Simulation summary

formula	space group	case	functional	a* (redness/greenness)	color coordinate b*	chroma √(a*² + b*²)	integrated solar absorptance A_sol of an optically flat surface [%]	visible light transmittance of a film 10 nm thick [%]	photon-energy span of the hyperbolic band [eV]
SnK2Sb	Pbcm	wavelength: 633, thickness: 10	r²SCAN	-2	-1	2	63	38	0.66
Sc8C3OS4	R-3m	wavelength: 633, thickness: 10	GGA-PBEsol	-2	5	5	61	41	0.00
La3SbSe2	Immm	wavelength: 633, thickness: 10	GGA-PBEsol	-2	-1	2	58	50	0.00
NaB6	Pm-3m	wavelength: 800, thickness: 10	GGA-PBEsol	67	29	73	38	96	0.00